When ordered Si0.5Ge0.5 (#8) is calculated with Tersoff (force field), the Hill-averaged shear modulus G_H is 55.78 GPa and the Hill-averaged Young's modulus is 137.7 GPa.